La2RhAuC [P4/mmm] | HSE12+SOC | calculated band gap E_g: 0.00 eV
La2O2Se [I4/mmm], (001) biaxial strain, ε = +0.5% | DD-RSH-CAM | calculated minimum direct band gap: 3.943 eV
ScPt2Cd [I-4m2] | MACE-MPA-0 (machine-learned potential) | lowest optical phonon frequency at Γ (imaginary shown as negative): 74.93 cm^-1
Ti3Mo5 [P4mm] | PET-MAD-S 1.6 (machine-learned potential) | elastic constant C44: 29.82 GPa | Poisson's ratio (Voigt–Reuss–Hill average): 0.364 | v_L (polycrystal): 5.145 km s⁻¹ | transverse elastic wave velocity in the polycrystal: 2.376 km s⁻¹ | θ_D from the mean sound velocity: 315.4 K
NiB [Pnma] | HSE06 (remark: doubtful: it includes the strain energy of another functional's geometry) | formation energy per atom: -0.22 eV/atom [lab value: NiB (orthorhombic, Cmcm): formation enthalpy = -0.24 eV/atom (298 K)]
BaHfP2O8 [C2/m] | WC (remark: doubtful: it includes the strain energy of another functional's geometry) | formation energy per atom: -2.87 eV/atom
Na2MgZrSe4 [P2/m] | MACE-MPA-0 (machine-learned potential) (remark: without LO-TO splitting) | ω_max(Γ): 254 cm^-1
La2Ni3Ge [R-3m] | PET-OMat-S (machine-learned potential) | formation energy per atom: -0.39 eV/atom